According to DD-PBE0 on HSE06 geometries, Pt_Si–Li_i in Si-I (charge 0, spin 1/2, about C1 symmetry, nucleus: Si with 4 Si at 2.35 to 2.36 Å, 5.96 Å from the atom with the most spin, mean of 2 alike) (remark: the ground state is unsure; the isotropic part lacks core polarization) has a ²⁹Si isotropic hf coupling (Axx + Ayy + Azz)/3 of -25.5 MHz and an anisotropic ²⁹Si hyperfine constant b (A∥ = a + 2b) of -4.01 MHz.